Calculated properties

Q: What does r²SCAN give for wurtzite AlN with La on 33.3% of the cation sites (stress-free, one quasi-random Al32La16N48 cell, single domain) (remark: not checked against measurements)?
A: The elastic constant C11 is 200 GPa, the elastic constant C12 is 111 GPa, the elastic constant C13 is 100 GPa, the elastic constant C33 is 234 GPa and the elastic constant C44 is 44 GPa.

Task: estimate the GGA-PBEsol result for Y-doped polar orthorhombic ZrO2 (Pca2₁) with Y on 6.25% of cation sites and charge-compensating vacancies on 1.56% of O sites (σ = 0, Zr30Y2O63 SQS (one configuration), monodomain, direction 1 = longest axis, direction 3 = +P defined from the fluorite structure) (remark: not checked against measurements).
Answer: elastic constant C11 347 GPa, elastic constant C22 363 GPa, elastic constant C33 358 GPa, elastic constant C23 124 GPa, elastic constant C13 113 GPa and elastic constant C12 143 GPa

Q: What does GGA-PBEsol give for Sc-doped polar orthorhombic ZrO2 (Pca2₁) with Sc on 6.25% of cation sites and charge-compensating vacancies on 1.56% of O sites (single-domain (111) epitaxial film at -2% in-plane biaxial strain, single Zr30Sc2O63 SQS, 1 ∥ long axis, 3 ∥ polarization defined relative to the fluorite phase) (remark: not checked against measurements)?
A: The elastic constant C11 is 392 GPa, the elastic constant C22 is 378 GPa, the elastic constant C33 is 370 GPa, the elastic constant C23 is 134 GPa, the elastic constant C13 is 134 GPa and the elastic constant C12 is 172 GPa.

Task: estimate the r²SCAN result for Al/F co-substituted polar orthorhombic Hf0.5Zr0.5O2, Al at 12.5% of the cation sublattice and F at 6.25% of the anion sublattice (σ = 0, Hf14Zr14Al4O60F4 SQS (one configuration), monodomain, direction 1 = longest axis, direction 3 = +P defined from the fluorite structure) (remark: not checked against measurements; a more distorted form of the stress-free polar phase is lower).
Answer: elastic constant C11 252 GPa, elastic constant C22 368 GPa, elastic constant C33 365 GPa, elastic constant C23 124 GPa, elastic constant C13 60 GPa and elastic constant C12 105 GPa

Task: estimate the r2SCAN+rVV10 result for Al-doped polar orthorhombic HfO2 (Pca2₁) with Al on 6.25% of cation sites and charge-compensating vacancies on 1.56% of O sites (single-domain (111) epitaxial film at -1% in-plane biaxial strain, single Hf30Al2O63 SQS, 1 ∥ long axis, 3 ∥ polarization defined relative to the fluorite phase) (remark: not checked against measurements).
Answer: elastic constant C11 370 GPa, elastic constant C22 416 GPa, elastic constant C33 417 GPa, elastic constant C23 140 GPa, elastic constant C13 115 GPa and elastic constant C12 147 GPa

Q: What does LDA give for wurtzite ZnO with Mg on 50% of the cation sites ((0001) film at 0% biaxial strain, one quasi-random Zn24Mg24O48 cell, single domain) (remark: not checked against measurements)?
A: The elastic constant C11 is 210 GPa, the elastic constant C12 is 123 GPa, the elastic constant C13 is 111 GPa, the elastic constant C33 is 188 GPa and the elastic constant C44 is 45 GPa.

Q: What does r²SCAN give for Y-doped polar orthorhombic HfO2 (Pca2₁) with Y on 6.25% of cation sites and charge-compensating vacancies on 1.56% of O sites (single-domain (001) epitaxial film at +2% in-plane biaxial strain, single Hf30Y2O63 SQS, 1 ∥ long axis, 3 ∥ polarization defined relative to the fluorite phase) (remark: not checked against measurements)?
A: The elastic constant C11 is 203 GPa, the elastic constant C22 is 360 GPa, the elastic constant C33 is 353 GPa, the elastic constant C23 is 105 GPa, the elastic constant C13 is 54 GPa and the elastic constant C12 is 59 GPa.

Task: estimate the r2SCAN+rVV10 result for wurtzite GaN with Sc on 16.7% of the cation sites ((0001) film at -2% biaxial strain, one quasi-random Ga40Sc8N48 cell, single domain) (remark: not checked against measurements).
Answer: elastic constant C11 343 GPa, elastic constant C12 162 GPa, elastic constant C13 125 GPa, elastic constant C33 357 GPa and elastic constant C44 76 GPa

Task: estimate the GGA-PBEsol result for Er-doped polar orthorhombic ZrO2 (Pca2₁) with Er on 6.25% of cation sites and charge-compensating vacancies on 1.56% of O sites (single-domain (111) epitaxial film at +2% in-plane biaxial strain, single Zr30Er2O63 SQS, 1 ∥ long axis, 3 ∥ polarization defined relative to the fluorite phase) (remark: not checked against measurements).
Answer: elastic constant C11 282 GPa, elastic constant C22 349 GPa, elastic constant C33 350 GPa, elastic constant C23 111 GPa, elastic constant C13 83 GPa and elastic constant C12 105 GPa

Q: What does LDA give for polar orthorhombic (Pca21) Hf0.5Zr0.5O2 with uncompensated vacancies on 1.56% of the O sites (stress-free, one quasi-random Hf16Zr16O63 cell, single domain, axis 1 the long one and 3 along the polarization as counted from fluorite) (remark: not checked against measurements)?
A: The elastic constant C11 is 412 GPa, the elastic constant C22 is 397 GPa, the elastic constant C33 is 367 GPa, the elastic constant C23 is 132 GPa, the elastic constant C13 is 131 GPa and the elastic constant C12 is 170 GPa.

Q: What does r2SCAN+rVV10 give for wurtzite ZnO with Mg on 33.3% of the cation sites ((0001) film at +3% biaxial strain, one quasi-random Zn32Mg16O48 cell, single domain) (remark: not checked against measurements)?
A: The elastic constant C11 is 198 GPa, the elastic constant C12 is 113 GPa, the elastic constant C13 is 107 GPa, the elastic constant C33 is 115 GPa and the elastic constant C44 is 52 GPa.

Q: What does LDA give for ZrO2 in the polar orthorhombic Pca2_1 structure with Al replacing 6.25% and Ga replacing 6.25% of the cations, charge-balanced by vacancies on 3.12% of the O sites (σ = 0, Zr28Al2Ga2O62 SQS (one configuration), monodomain, direction 1 = longest axis, direction 3 = +P defined from the fluorite structure) (remark: not checked against measurements; the polar phase is strongly distorted)?
A: The elastic constant C11 is 306 GPa, the elastic constant C22 is 375 GPa, the elastic constant C33 is 371 GPa, the elastic constant C23 is 135 GPa, the elastic constant C13 is 112 GPa and the elastic constant C12 is 131 GPa.